DFT results

4H-SiC, Hg-for-Si substitution, on the hexagonal site of Si, net spin 2 μB at charge 0 and 1 μB at charge -1 by r2SCAN meta-GGA (remark: such values missed their lab check) → full width at half maximum of the emission band at 0 K for hole capture at charge -1 0.29 eV
monoclinic HfO2 [P21/c], Mo in an interstitial position, net spin 1 μB at charge +1 and 0 μB at charge 0 by HISS (remark: the spin is unsure; the host also self-traps holes; such values missed their lab check) → full width at half maximum of the emission band at 0 K for hole capture at charge 0 0.48 eV
alpha-Al2O3 [R-3c], S-for-O substitution, net spin 0 μB at charge +4 and 1 μB at charge +3 by DD-r2SCAN (remark: it has rearranged away from the named sites; one charge is never the lowest (negative U); an unsure charge correction; such values missed their lab check) → full width at half maximum of the emission band at 0 K for hole capture at charge +3 0.87 eV
hexagonal GaN, Mo in an interstitial position, net spin 0 μB at charge +4 and 1 μB at charge +3, in a metastable form at charge +3 by DD-r2SCAN (remark: a lower electronic state was found; such values missed their lab check) → emission FWHM at 0 K for electron capture in charge state +4 0.44 eV
beta-Si3N4 [P63/m], Ge on N's site, on the N site with 3 Si neighbours at a mean 1.74 Å, net spin 1 μB at charge -2 and 0 μB at charge -3 by HISS (remark: it has rearranged away from the named sites; one charge is never the lowest (negative U); such values missed their lab check) → full width at half maximum of the emission band at 0 K for hole capture at charge -3 0.82 eV
monoclinic InGaZnO4 [P2/m], N-for-O substitution, with its cations ordered, on the O site with 2 Ga + 2 Zn neighbours at a mean 1.99 Å, net spin 2 μB at charge +1 and 1 μB at charge 0, in a metastable form at charge 0 by HSE06 hybrid DFT (remark: one charge is never the lowest (negative U); such values missed their lab check) → emission FWHM at 0 K for electron capture in charge state +1 0.47 eV
Si-I, C in an interstitial position paired with a substitutional As dopant, net spin 1 μB at charge 0 and 0 μB at charge -1 by HSE06 hybrid DFT (remark: it has rearranged away from the named sites; such values missed their lab check) → emission FWHM at 0 K for electron capture in charge state 0 0.13 eV, full width at half maximum of the emission band at 0 K for hole capture at charge -1 0.13 eV
Ge-I, single vacancy paired with a substitutional Ga dopant, net spin 0 μB at charge -1 and 1 μB at charge -2 by DD-r2SCAN (remark: the spin is unsure; depends on the cell's size; such values missed their lab check) → emission FWHM at 0 K for electron capture in charge state -1 0.04 eV, full width at half maximum of the emission band at 0 K for hole capture at charge -2 0.03 eV
w-AlN, Zr-for-Al substitution, net spin 1 μB at charge 0 and 2 μB at charge -1 by r2SCAN meta-GGA (remark: such values missed their lab check) → full width at half maximum of the emission band at 0 K for hole capture at charge -1 0.49 eV
orthorhombic Si2N2O [Cmc21], missing O atom, net spin 1 μB at charge +1 and 0 μB at charge 0 by HSE06 hybrid DFT (remark: one charge is never the lowest (negative U); such values missed their lab check) → emission FWHM at 0 K for electron capture in charge state +1 0.71 eV
β-Ga2O3 [C2/m], Tc-for-Ga substitution, on the Ga site with 6 O neighbours at a mean 2.00 Å, net spin 3 μB at charge +1 and 2 μB at charge 0 by DD-r2SCAN (remark: the host also self-traps holes; such values missed their lab check) → full width at half maximum of the emission band at 0 K for hole capture at charge 0 0.55 eV
monoclinic ZrO2 [P21/c], Hg on Zr's site, net spin 1 μB at charge -3 and 0 μB at charge -4 by HSE06 hybrid DFT (remark: one charge is never the lowest (negative U); it has rearranged away from the named sites; the host also self-traps holes; such values missed their lab check) → full width at half maximum of the emission band at 0 K for hole capture at charge -4 0.45 eV
zinc-blende Si0.5Ge0.5, Mn in an interstitial position, an ordered alloy, net spin 4 μB at charge +1 and 3 μB at charge 0 by r2SCAN meta-GGA (remark: the spin is unsure; such values missed their lab check) → full width at half maximum of the emission band at 0 K for hole capture at charge 0 0.08 eV
alpha-quartz SiO2 [P3221], Se on O's site, net spin 1 μB at charge -1 and 0 μB at charge -2, in a metastable form at charge -1 by r2SCAN meta-GGA (remark: one charge is never the lowest (negative U); such values missed their lab check) → emission FWHM at 0 K for electron capture in charge state -1 0.55 eV, full width at half maximum of the emission band at 0 K for hole capture at charge -2 0.52 eV